Compound; Functional; d_min(Mo–Si), adsorbate Mo to surface Si [angstrom]; Minimum Mo-Mo bond length between adsorbate and surface [angstrom]; d_min(H–Mo), adsorbate H to surface Mo [angstrom]; Length of the Mo–H bond in the adsorbed state [angstrom]
MoH adsorbate on a Mo/Si-terminated (110) slab of tetragonal MoSi2; rev-vdW-DF2; 2.31; 2.55; 1.87; 1.96